Simulation summary

Within HSE06 hybrid DFT, FI₂Sb [Imm2] is found to have a calculated band-gap energy of 2.7 eV.